DFT results

GGA-PBE gives Ta$_{2}$Nb$_{2}$CN$_{3}$ (space group P4/mmm) (at 6 GPa) a cell volume per atom of 10.7 Å^3/atom.
GFN1-xTB (tight binding) gives NbWS2Se2 (space group P3m1) (remark: doubtful: it relaxed to a cell whose proportions differ from the given one's by over 8%) a cell volume per atom of 17.3 Å^3/atom.